Calculations on monoclinic C12H13Br2OP in Cc, no. 9 with r2SCAN+rVV10 yield an electric field gradient V_zz at P of 2.45 ×10²¹ V/m², a (V_xx − V_yy)/V_zz at the P site of 1, an electric field gradient V_zz at O of 8.06 ×10²¹ V/m², a (V_xx − V_yy)/V_zz at the O site of 0.27, an unsigned quadrupole coupling constant (QCC) of O of 4.99 MHz and a highest nuclear quadrupole resonance frequency of oxygen of 1.48 MHz.
With DFT (r2SCAN), we obtain for ZrPdCu2 in Pmmn a C11 of 250 GPa, a C12 of 116 GPa, a C13 of 94.4 GPa, a C22 of 204 GPa, a C23 of 129 GPa and a C33 of 240 GPa.
Calculations on monoclinic Pt3Y2 in C2/m, no. 12 with DFT (r2SCAN) yield a formation enthalpy of -1.27 eV atom⁻¹.
With DFT (r2SCAN), we obtain for orthorhombic CaIr2Zn3 in Cmcm, no. 63 a width of the hyperbolic region of 0.00 eV and an interband ε_2 averaged over 800–2500 nm of 28.
Calculations on tetragonal Cu5TiZn4 in P4/mmm, no. 123 with DFT (r2SCAN) yield a bulk elastic modulus of 136 GPa.
With DFT (r2SCAN), we obtain for monoclinic GeMg4Rh in C2/c, no. 15 a free-carrier plasma frequency of 3.10 eV, a root-mean-square Fermi velocity of 4.33 ×10⁵ m/s, a bulk resistivity × electron mean free path of 23.6 ×10⁻¹⁶ Ω m², a lowest Drude plasma frequency of 2.77 eV, a maximum Drude plasma frequency of 3.32 eV and a product of bulk resistivity and mean free path (ρ_0λ) along the optimal axis of 20.6 ×10⁻¹⁶ Ω m².
Calculations on monoclinic C6H4CdN6O8Pb2 in C2/c, no. 15 with r2SCAN+SOC yield an energy separation of the spin-split valence bands of 0.00 meV, an α (VB spin splitting) of 0.00 eV Å, a conduction-band spin splitting of 0.00 meV and a spin-splitting coefficient α for conduction electrons of 0.00 eV Å.
Calculations on PbPdF4 in I4/mcm with r2SCAN shifted to the HSE06 gap yield a refractive index extrapolated to infinite wavelength of 1.78, a clamped-ion dielectric permittivity ε(∞) of 3.19, a n at 589 nm of 1.82, a Δn (long-wavelength limit) of 0.044, a Δn(589 nm) of 0.050 and a ν_d of 28.
Calculations on orthorhombic GaMnZn6 in Amm2, no. 38 with DFT (r2SCAN) yield a nearest-neighbour bond length d(Mn–Ga) of 2.68 Å and a minimum Zn–Zn interatomic distance of 2.69 Å.
Calculations on Zr5Se4 in I4/m with DFT (r2SCAN) (remark: metallic, and in good metals electrons carry most of the heat) yield a ratio of bulk modulus to shear modulus of 2.42, a longitudinal sound velocity v_L of 4.51 km/s, a shear sound velocity of 2.33 km/s, an average sound velocity of 2.61 km/s, a Debye temp. of 276 K and a minimum phonon thermal conductivity of 0.65 W m-1 K-1.
With DFT (r2SCAN), we obtain for Ra2PaAmO6 in Fm-3m an electron band mass of 8.80 m0.
Calculations on orthorhombic Co4Ge4Hf2Sc in Immm, no. 71 with DFT (r2SCAN) yield an average volume per atom of 14.8 A^3/atom.
With r2SCAN+rVV10, we obtain for monoclinic BaBiPt2Sb in P21/m, no. 11 a free-carrier plasma frequency of 3.98 eV, a root-mean-square Fermi velocity of 5.37 ×10⁵ m/s, a bulk resistivity × electron mean free path of 17.8 ×10⁻¹⁶ Ω m², a lowest Drude plasma frequency of 2.44 eV, a maximum Drude plasma frequency of 4.63 eV and a product of bulk resistivity and mean free path (ρ_0λ) along the optimal axis of 13.6 ×10⁻¹⁶ Ω m².
With DFT (r2SCAN), we obtain for tetragonal Ce3N5Si in I4/mcm, no. 140 a formation enthalpy of -1.59 eV atom⁻¹.
Calculations on KSb4F13 in I4/m with r2SCAN+rVV10 yield a ΔE(VB1–VB2) of 0.05 eV.
With DFT (r2SCAN), we obtain for Zr4CoNi in I422 a nearest-neighbour bond length d(Co–Ni) of 2.68 Å and a nearest-neighbour bond length d(Zr–Ni) of 2.73 Å.